| Compound | Symmetry | System | Theory | Remark | Computed bandgap [eV] | experiment |
|---|---|---|---|---|---|---|
| MgCa4Te5 | Immm, #71 | - | hybrid DFT (HSE06) | - | 2.39 | - |
| Ca2MgTe2S | Immm | - | hybrid DFT (HSE06) | - | 2.77 | - |
| tetragonal SiS2 | - | - | MN12-SX | - | 4.15 | - |
| Ti3Si | I4/mmm | - | MS2 | - | 0.00 | - |
| InSc2LuN4 | Pmmm, #47 | - | r2SCAN+rVV10 | - | 0.92 | - |
| Cu2HgSnS2Te2 | C2 | - | hybrid DFT (HSE06) | doubtful | 0.62 | - |
| ordered In0.75Al0.25Bi | R3m, #160 | - | hybrid DFT (HSE06) | - | 0.00 | - |
| SrZrNi2 | P4/mmm | - | hybrid DFT (HSE06) | - | 0.00 | - |
| NbAlBa2O6 | Fm-3m, #225 | constrained to the Ba2AlBiO6 lattice | rSCAN | - | 3.17 | - |
| ordered In0.8Al0.2As0.8Sb0.2 | R3m, #160 | - | evGW0@r2SCAN | doubtful: the result may have an error that comes from the set-up or the analysis | 0.52 | - |
| Ga2TiZn | P4/mmm, #123 | constrained to the MgTiGa2 lattice | hybrid DFT (HSE06) | - | 0.00 | - |
| Mg3NAs | Pm-3m, #221 | constrained to the Mg3NSb lattice | WC | - | 0.85 | - |
| ordered WS1.5Te0.5 | P3m1, #156 | +2% uniaxial strain parallel to [11-20] | r2SCAN+D3(BJ) | - | 0.30 | - |
| Zr2SSeTe2 | P3m1 | +1.6% uniaxial strain along [11-20] | rVV10 | - | 0.00 | - |
| Ga2In5Sb3As4 | R3m, #160 | - | rVV10 | - | 0.00 | - |
| CsCl-type RuTi | - | shear strain of +2.25% between the [001] and [110] directions | hybrid DFT (HSE06) | - | 0.00 | unstrained RuTi (B2, Pm-3m): band gap 0 eV (a metal, no gap) |